Simulation summary

Within DFT-r2SCAN, a Ga atom (bonded to 5 O; 3.24 Å from the defect) at an O vacancy (charge +2; the missing O was bonded to 3 In and 1 Zn; nearest metals Zn at 2.1 Å, In at 2.4 Å, In at 2.7 Å, In at 2.8 Å and Ga at 3.2 Å) in a-InGaZnO (In:Ga:Zn = 4:1:1) (remark: such values missed their lab check; a learned potential made the glass; includes a lasting rearrangement of the glass; the sign means little, as η is near 1) is found to have a NQCC C_Q for Ga-71 of -14.9 MHz and an asymmetry parameter of the nuclear quadrupole interaction of 0.91.

A Ga atom (bonded to 5 O; 3.54 Å from the defect) at an O vacancy (charge +2; the missing O was bonded to 3 Ga; nearest metals Ga at 2.1 Å, Ga at 2.4 Å, Ga at 3.0 Å, Ga at 3.2 Å and Ga at 3.5 Å) in amorphous Ga2O3 was studied in DFT-r2SCAN (remark: such values missed their lab check; a learned potential made the glass; the structure isn't a minimum in HSE06; includes a lasting rearrangement of the glass), where its NQCC C_Q for Ga-71 equals -11.4 MHz and its asymmetry parameter of the nuclear quadrupole interaction equals 0.89.

Within LAK on r²SCAN geometries, a Ga atom (bonded to 6 O; 3.63 Å from the defect) at an O vacancy (charge 0; the missing O was bonded to 1 In and 3 Ga; nearest metals Ga at 1.3 Å, In at 2.2 Å, Ga at 2.4 Å, Ga at 3.0 Å and In at 3.5 Å) in amorphous In-Ga-O with In:Ga = 1:5 (remark: such values missed their lab check; a learned potential made the glass) is found to have a NQCC C_Q for Ga-71 of -10.7 MHz.

A Ga atom (bonded to 6 O; to 5 O without the defect; 3.42 Å from the defect) at interstitial H (charge -1; as a hydroxyl; nearest metals Ga at 2.3 Å, In at 2.4 Å, Ga at 2.4 Å, Ga at 2.6 Å and In at 3.0 Å) in InGaZnO4 in the amorphous state was studied in LAK on r²SCAN geometries (remark: such values missed their lab check; a learned potential made the glass; metals trap two of the electrons, and in HSE06 such forms are almost never as stable as charge +1; includes a lasting rearrangement of the glass), where its NQCC C_Q for Ga-71 equals -18.9 MHz.

Within r²SCAN with semicore states, a Ga atom (bonded to 4 O at 1.82 to 1.89 Å) (the higher in coupling of 2 such) in amorphous In-Ga-Zn oxide (In:Ga:Zn = 1:3:2) (defect-free, quenched sample 2) (remark: such values missed their lab check; a learned potential made the glass) is found to have a NQCC C_Q for Ga-71 of 13.4 MHz.

Within DFT-r2SCAN, a Ga atom (bonded to 4 O; 3.42 Å from the defect) at an O vacancy holding one H (charge +1; as H on metal; the missing O was bonded to 3 In and 1 Ga; nearest metals In at 1.9 Å, In at 2.5 Å, In at 2.6 Å, Ga at 2.7 Å and Zn at 3.0 Å) in amorphous In-Ga-Zn oxide (In:Ga:Zn = 1:2:1) (remark: such values missed their lab check; a learned potential made the glass; includes a lasting rearrangement of the glass; the sign means little, as η is near 1) is found to have a NQCC C_Q for Ga-71 of -11.8 MHz and an asymmetry parameter of the nuclear quadrupole interaction of 0.99.

Within DFT-r2SCAN, a Ga atom (bonded to 5 O at 1.90 to 2.01 Å) in a-InGaZnO (In:Ga:Zn = 4:2:3) (quenched, defect-free, sample ID 1) (remark: such values missed their lab check; a learned potential made the glass) is found to have a NQCC C_Q for Ga-71 of 21.6 MHz and an asymmetry parameter of the nuclear quadrupole interaction of 0.17.

A Ga atom (bonded to 5 O; 3.04 Å from the defect) at an O vacancy holding two H (charge 0; as two H on metals; the missing O was bonded to 1 In and 2 Ga; nearest metals Ga at 2.1 Å, Ga at 2.4 Å, In at 2.5 Å, Ga at 2.9 Å and Ga at 3.3 Å) in a-InGaZnO (In:Ga:Zn = 1:4:1) was studied in DFT-r2SCAN (remark: such values missed their lab check; a learned potential made the glass), where its NQCC C_Q for Ga-71 equals -21.0 MHz and its asymmetry parameter of the nuclear quadrupole interaction equals 0.09.